First-principles data

TiFeNiAl (F-43m) was studied in DFT-HSE06 (remark: doubtful), where its near-Fermi-level density of states (DOS, window half-width ≈ 0.2 eV) equals 0.199 states/eV per atom, its DOS spin polarization near EF equals 99.60 % and its maximum atom-resolved spin moment equals 1.505 Bohr magnetons.

Sc5Ag4Al (P4/mmm) (under biaxial strain of +1.5% in the (100) plane, other dimensions fixed) was studied in DFT-r2SCAN, where its near-Fermi-level density of states (DOS, window half-width ≈ 0.2 eV) equals 0.668 states/eV per atom, its strain energy per atom equals 4.931 meV per atom and its average in-plane stress (tensile positive) equals 2.595 GPa.